Calculated properties

Compound & Symmetry & Case & Theory & Result & experiment \\
\hline
α-quartz SiO$_{2}$ & - & (0001) in-plane biaxial strain of -2% & non-SCC DFTB (tight binding) & lowest optical phonon frequency at Γ (imaginary shown as negative) 120.2 cm⁻¹ & - \\
WS2 & - & sheet, +1.5% biaxial strain in its plane & GFN1-xTB (tight binding) & E$_{strained}$ − E$_{unstrained}$ 5.667 meV atom⁻¹; mean in-plane 2D stress (positive = tensile) 1.977 N/m & - \\
Ni$_{4}$PtFe$_{3}$ & R$\bar{3}$m & - & AM05 & average DOS within approximately ±0.2 eV of the Fermi level 1.047 states/eV per atom; spin polarization near E$_{F}$ -66.88 %; maximum local spin moment 2.567 Bohr magnetons & - \\
Mo$_{4}$Se$_{7}$Te & Pm & (001) in-plane biaxial strain of +3% & DFT-LDA & average electron effective mass 0.69 m0 & - \\
Sn$_{2}$Au$_{5}$Pd & Pmm2 & - & RPBE & calculated band-gap energy 0.0 eV & - \\
BiSbSe$_{3}$ & R3m & - & PET-OMAD-S+D3(BJ) (machine-learned potential) & average volume per atom 26 Å³/atom & - \\
B20 CoSi & P2$_{1}$3 & - & PET-MAD-S 1.6 (machine-learned potential) & aggregate compressional wave velocity V$_{P}$ 7.355 km s⁻¹; transverse sound velocity v$_{t}$ of the polycrystalline aggregate 4.176 km s⁻¹; Debye characteristic temperature from elastic data 631.5 K & Debye temperature = 625 K (B20, from elastic constants) \\
CuPt-ordered GaInP$_{2}$ & R3m & +3% (0001) biaxial strain, out-of-plane dimension fixed & DFT (PBEsol) & lowest optical phonon frequency at Γ (imaginary shown as negative) 65.55 cm⁻¹ & - \\
AgNb & Cmmm & - & optB88-vdW & transverse sound velocity v$_{t}$ of the polycrystalline aggregate 2.055 km s⁻¹; Debye characteristic temperature from elastic data 263.2 K & - \\
ZnGeN$_{2}$ & P3m1 & - & DFT (PBEsol) & lattice parameter a 3.172 Å; length of lattice vector c 5.289 Å; mass density 5.982 g/cm³; average distance from each atom to its closest neighbor 1.874 Å; maximum first-shell bond length around nitrogen 2.075 Å & - \\
Hf2TiS3Se3 & Cm & - & HSE06 hybrid DFT & calculated lowest direct band-gap energy E$_{dir}$ 1.064 eV & - \\
CrCl3 & - & sheet & MS2 & maximum local spin moment 2.694 Bohr magnetons & - \\